Computed values

Ag3AsO4 (R3c), phosphorus-on-oxygen substitution (1-fold site), 1 in 16 by PBEsol+D3 -> calculated gap between filled and empty levels 0.000 eV